- CuHfP (space group P-6m2): MACE-MPA-0 (machine-learned potential) volume 14.9 Å³/atom